At the PBEsol level, Sr3Ga3Ge2SbO14 (P321) (+1.5% biaxial strain in the (0001) plane) shows a lowest ω_opt(Γ) (< 0 if imaginary) of 39.42 cm⁻¹, an ε∞ (isotropic average) of 3.530, a long-wavelength index of refraction (isotropic average) of 1.879 and a linear birefringence (e-ray index minus o-ray index) of 0.014. According to PBEsol, Al3BP3As (Pmm2) has a lowest ω_opt(Γ) (< 0 if imaginary) of 85.58 cm⁻¹. At the PET-OMat-S (machine-learned potential) level, MgSiO3 (Ibam) (+2.25% shear strain between [001] and [010]) shows a lowest ω_opt(Γ) (< 0 if imaginary) of 22.21 cm⁻¹. According to PBEsol, stannite Cu₂ZnSiTe₄ (biaxial ε∥ = +1.2%, (100) plane) has a lowest ω_opt(Γ) (< 0 if imaginary) of 53.05 cm⁻¹. According to r2SCAN, Ca₂AlF₈ (C2/m) ([100], [010] shear strain component = +1.5%) has a lowest ω_opt(Γ) (< 0 if imaginary) of 100.6 cm⁻¹. At the BEEF-vdW level, SnGeSe₄ (C2/m) (biaxial ε∥ = -1.5%, (100) plane) shows a lowest ω_opt(Γ) (< 0 if imaginary) of 68.35 cm⁻¹. According to vdW-DF-cx, RuPt (P4/mmm) (+6.75% shear strain between [100] and [001]) has a lowest ω_opt(Γ) (< 0 if imaginary) of 128.0 cm⁻¹. According to PBEsol, Ca₂Mg₂SiGe (Pmc2₁) has a lowest ω_opt(Γ) (< 0 if imaginary) of 101.0 cm⁻¹. At the SevenNet-l3i5 (machine-learned potential) level, Ca₄N₂ClI (R-3m) (biaxial ε∥ = +1.2%, (11-20) plane) shows a lowest ω_opt(Γ) (< 0 if imaginary) of 50.11 cm⁻¹. According to HSE06, RbK₄AuP₂ (R-3m) has a lowest ω_opt(Γ) (< 0 if imaginary) of 43.78 cm⁻¹. At the PBEsol level, Cs4Cu4Te3Se (Cm) (-1.5% uniaxial strain along [100]) shows a lowest ω_opt(Γ) (< 0 if imaginary) of 14.45 cm⁻¹, an ε∞ (isotropic average) of 4.874 and a long-wavelength index of refraction (isotropic average) of 2.208. At the r2SCAN level, Ba₂PbF₆ (Immm) shows a lowest ω_opt(Γ) (< 0 if imaginary) of 28.80 cm⁻¹, an ε∞ (isotropic average) of 2.545 and a long-wavelength index of refraction (isotropic average) of 1.595. At the HSE06 level, Ti₅Ni₃ (P4/mmm) shows a lowest ω_opt(Γ) (< 0 if imaginary) of 69.00 cm⁻¹. At the PBEsol level, C49 hafnium digermanide (ε_biax = +1.5% in the (001) plane, all other strains zero) shows a lowest ω_opt(Γ) (< 0 if imaginary) of 73.62 cm⁻¹. According to r2SCAN, W2CoNi (Pmm2) has a lowest ω_opt(Γ) (< 0 if imaginary) of 65.65 cm⁻¹. At the LDA level, KScTe₂ (P6₃/mmc) shows a lowest ω_opt(Γ) (< 0 if imaginary) of 34.53 cm⁻¹. At the PBEsol level, Ru₂RhPt (P2/m) shows a lowest ω_opt(Γ) (< 0 if imaginary) of 110.4 cm⁻¹, an electron-phonon interaction constant lambda of 0.522 and an electron MFP at room temperature of 5.011 nm. According to r2SCAN, B₂CO (I-42d) (at a pressure of 5 GPa) has a lowest ω_opt(Γ) (< 0 if imaginary) of 373.1 cm⁻¹, an ε∞ (isotropic average) of 4.819, a long-wavelength index of refraction (isotropic average) of 2.195 and a linear birefringence (e-ray index minus o-ray index) of 0.011. At the r2SCAN level, RbNaZnS2 (C2/c) (+3.6% shear strain between [010] and [100]) shows a lowest ω_opt(Γ) (< 0 if imaginary) of 39.61 cm⁻¹, an ε∞ (isotropic average) of 3.717 and a long-wavelength index of refraction (isotropic average) of 1.928. At the PBEsol level, SrPdNi (Imma) shows a lowest ω_opt(Γ) (< 0 if imaginary) of 94.59 cm⁻¹. According to HSE06, Pd₃Zn (I4/mmm) has a lowest ω_opt(Γ) (< 0 if imaginary) of 127.9 cm⁻¹. As measured, ZnSiN2 (Pna21) has a refractive index of 2.205 (film, at 676.4 nm, along c, TE max guided mode, assumed to be n_z). According to r2SCAN+D3(BJ), orthorhombic ZnSiN2 (Pna21) has a lowest ω_opt(Γ) (< 0 if imaginary) of 146.1 cm⁻¹, an ε∞ (isotropic average) of 4.777 and a long-wavelength index of refraction (isotropic average) of 2.186. According to PBEsol, Mg₃ZnAg₂ (P4/mmm) has a lowest ω_opt(Γ) (< 0 if imaginary) of 80.28 cm⁻¹, a 300 K lattice-scattering resistivity in the basal plane of 5.816 uOhm cm, a c-axis resistivity due to electron-phonon scattering at room temperature of 6.653 uOhm cm, an electron-phonon interaction constant lambda of 0.321 and an electron MFP at room temperature of 17.93 nm. At the HSE06+D3(BJ) level, SbO₂F (Cc) shows a lowest ω_opt(Γ) (< 0 if imaginary) of 175.1 cm⁻¹. At the r2SCAN+D3(BJ) level, β-InSe (P63/mmc) (-1% uniaxial strain along [1-100]) shows a lowest ω_opt(Γ) (< 0 if imaginary) of 16.39 cm⁻¹. According to r2SCAN, CsRb₂InBr₄ (P2/m) (uniaxial strain ∥ [010]: +3.6%, transverse dimensions constant) has a lowest ω_opt(Γ) (< 0 if imaginary) of -29.12 cm⁻¹, an ε∞ (isotropic average) of 2.838 and a long-wavelength index of refraction (isotropic average) of 1.685. At the r2SCAN level, PtAg₃ (Pm-3m) (uniaxial [111] strain of +2%) (remark: doubtful: differences from other cells or methods may come from unequal k-meshes, smearings or other settings) shows a lowest ω_opt(Γ) (< 0 if imaginary) of 105.7 cm⁻¹. According to HISS, ZrAuGa₂ (P4/mmm) (at a pressure of 1.5 GPa) has a lowest ω_opt(Γ) (< 0 if imaginary) of 67.69 cm⁻¹. At the r2SCAN level, CsAuSe₃ (C2/c) ([001], [010] shear strain component = +1.2%) shows a lowest ω_opt(Γ) (< 0 if imaginary) of 15.47 cm⁻¹. According to PET-OMAD-S (machine-learned potential), Ga₄AlSb₅ (I-4) has a lowest ω_opt(Γ) (< 0 if imaginary) of 64.41 cm⁻¹. At the HSE06 level, BaCaO₂ (P6₃/mmc) shows a lowest ω_opt(Γ) (< 0 if imaginary) of 67.05 cm⁻¹. According to PBEsol, CaMg₂Cd₂ (I4/mmm) has a lowest ω_opt(Γ) (< 0 if imaginary) of 71.78 cm⁻¹.